First-principles data

| Formula | Space group | Case | Method | Result |
|---|---|---|---|---|
| InGa3TeSe3 | Cm, No. 8 | 2D sheet, 1L | LDA | computed minimum vertical band gap 0.954 eV |
| Nb3WMo8 | Immm | - | HSEsol | average DOS within approximately ±0.4 eV of the Fermi level 0.401 states/eV per atom |